Computed values

- In2GaAlSb2P2 [P1]: DFT (PBEsol) formation energy per atom -0.20 eV per atom
- Ba<sub>2</sub>CaAl [#123]: r2SCAN+SOC formation energy per atom -0.06 eV per atom
- BaSrPd2Ge6 [Amm2]: DFT-LDA formation energy per atom -0.64 eV per atom
- AgZnAsS<sub>4</sub> [#82]: SevenNet-l3i5 (machine-learned potential) formation energy per atom -0.24 eV per atom
- HfPt<sub>2</sub>Ag [#123]: rev-vdW-DF2 (remark: doubtful: it includes the strain energy of another functional's geometry) formation energy per atom -0.78 eV per atom
- Ba4MgZn [P4/mmm]: r2SCAN meta-GGA formation energy per atom -0.09 eV per atom
- Rb<sub>2</sub>AuF [#166]: r2SCAN meta-GGA formation energy per atom -1.53 eV per atom
- La<sub>2</sub>Cl<sub>3</sub>I<sub>3</sub> [#174]: DFT-LDA (remark: doubtful: it includes the strain energy of another functional's geometry) formation energy per atom -2.29 eV per atom
- KAg<sub>2</sub>PO<sub>3</sub>S [#8]: GAM (remark: doubtful: it includes the strain energy of another functional's geometry) formation energy per atom -1.20 eV per atom
- Sr<sub>3</sub>ZnN [#221]: PBEsol+D3(BJ) (remark: doubtful: it includes the strain energy of another functional's geometry) formation energy per atom -0.37 eV per atom
- Pt3In2Cu [P-3m1]: DFT (PBEsol) formation energy per atom -0.13 eV per atom
- HfPdCuGe<sub>2</sub> [#119]: SevenNet-l3i5 (machine-learned potential) formation energy per atom -0.37 eV per atom
- GaAl<sub>2</sub>P<sub>2</sub>As [#156]: rSCAN (remark: doubtful: it includes the strain energy of another functional's geometry) formation energy per atom -0.64 eV per atom
- PtGeSe [#29]: PET-MAD-S 1.6 (machine-learned potential) formation energy per atom -0.62 eV per atom
- Cs3Bi3SeS5 [Cm]: PET-OMAD-S (machine-learned potential) formation energy per atom -0.81 eV per atom
- Zn$_2$Rh$_4$HfMg [P4/mmm, #123]: DFT (PBEsol) formation energy per atom -0.64 eV per atom
- Sc<sub>2</sub>SeTe [#194]: MACE-MPA-0 (machine-learned potential) formation energy per atom -1.33 eV per atom
- Sr<sub>2</sub>PdPtH<sub>8</sub> [#12]: RPA@r2SCAN formation energy per atom -0.46 eV per atom
- ZnSnPAs [R3m]: HSE06 hybrid DFT formation energy per atom -0.23 eV per atom
- A15 Nb<sub>3</sub>Au: DFT-LDA (remark: doubtful: it includes the strain energy of another functional's geometry) formation energy per atom -0.11 eV per atom
- ScAgAlSn [#47]: r2SCAN meta-GGA formation energy per atom -0.37 eV per atom
- Cd<sub>4</sub>SnSiO<sub>8</sub> [#10]: LAK (remark: doubtful: it includes the strain energy of another functional's geometry) formation energy per atom -1.77 eV per atom
- WTa<sub>3</sub>C<sub>4</sub> [#38]: DFT (PBEsol) formation energy per atom 0.08 eV per atom
- W<sub>2</sub>N (ditungsten nitride) [#59]: DFT-LDA formation energy per atom -0.44 eV per atom [experiment: W2N (Fm-3m): formation enthalpy -17.2 kcal/mol (298 K)]